Computed values

| formula | space group | system | method | result |
|---|---|---|---|---|
| (0001)-oriented NiAs-type NiTe surface | P63/mmc | terminated by half a plane of Te over Ni | r2SCAN | direction-averaged surface stress (tensile positive) 2.0 N/m |
| TaNb2O6 | P42/mnm | neutral O monovacancy, Wyckoff position 8j (0.3, 0.3, 0.34), O-rich limit | r2SCAN | formation energy without structural relaxation 6.33 eV; net moment change 0.0 Bohr magnetons |
| AgGa3As2Se2 | P-4m2 | C substitutional on As | r²SCAN with HSE06 band edges | (0/-1) thermodynamic transition level above the valence band edge 0.05 eV; (0/-1) thermodynamic transition level below the conduction band edge 0.89 eV |
| MgNiI4 | P2/m | - | HSE06 | computed 1L band gap 2.66 eV |